First-principles data

compound  space group  case  theory  remark  result
HfZrO4  #7  Sr on the Hf site neighboring Ta on the Hf site (Sr_Hf–Ta_Hf), polar orthorhombic phase, Hf and Zr in alternate (001) planes, charge 0, spin 1/2, about C1 symmetry, nucleus: Sr with 8 O at 2.32 to 3.05 Å, part of the defect, 2.33 Å from the atom with the most spin  DD-PBE0 on HSE06 geometries  this charge is never the stable one; the sign means little, as η is near 1  quadrupole coupling eQVzz/h of ⁸⁷Sr -40.3 MHz
antiferrodistortive SrTiO3  -  Tc on the Ti site (Tc_Ti), charge +2, spin 1/2, about C1 symmetry, nucleus: Sr with 12 O at 2.65 to 2.87 Å, 3.42 Å from the atom with the most spin  PBEsol on HSE06 geometries  some of the distortion may be the host's own  quadrupole coupling eQVzz/h of ⁸⁷Sr 11.8 MHz; net spin on the atom (in its Voronoi cell) 0.002 electrons